First-principles data

Experimentally, Ga2O3 (monoclinic, C2/m) at ambient pressure has a band gap of 4.9 eV. According to hybrid DFT (HSE06), gallium oxide (Ga$_{2}$O$_{3}$) [Ia$\bar{3}$] (at 4.5 GPa) has a calculated VBM–CBM gap of 4.51 eV.